According to PBEsol, LaMnZn2 (No. 123) (↑↓↑↓ spin stacking of (100) planes) has a net magnetization of 0.0 μ_B/atom.
At the r²SCAN level, HVO2 (No. 63) shows a net magnetization of 0.5 μ_B/atom.
At the vdW-DF-C09 level, Ni3Co4 (No. 139) shows a net magnetization of 1.2 μ_B/atom.
At the PBEsol level, Fe7Co (No. 10) (uniaxial strain ε = -2% along [010]) shows a net magnetization of 2.2 μ_B/atom.
At the PBE level, manganese monosulfide (No. 119) (biaxially strained by +2% in the (001) plane) shows a net magnetization of 0.0 μ_B/atom.
According to r²SCAN, Co (Fm-3m) has a net magnetization of 1.8 μ_B/atom. In experiments on it, the saturation moment per atom is 1.7 μB (fcc, approximate value).
According to r²SCAN, LiScNi2O4 (No. 129) has a net magnetization of 0.0 μ_B/atom.
At the vdW-DF2 level, LiCu2F5 (No. 63) shows a net magnetization of 0.0 μ_B/atom.
At the PBE level, Ba2CeMoS6 (No. 123) shows a net magnetization of 0.1 μ_B/atom.
According to PBE+U, Ni3Al2TiO8 (No. 26) has a net magnetization of 0.4 μ_B/atom.
According to PBEsol, Li3Fe3TeO8 (No. 166) (uniaxial strain ε = +0.8% along [0001]) has a net magnetization of 0.9 μ_B/atom.
According to PW91, Bi2FeAlO6 (Fm-3m) (remark: doubtful) has a net magnetization of 0.1 μ_B/atom.